r²SCAN predicts that the (10-10) surface of Y3AuAl3Si2 [No. 189] (slab thickness = 12.0 Å) has a surface energy of 1.1 J/m2.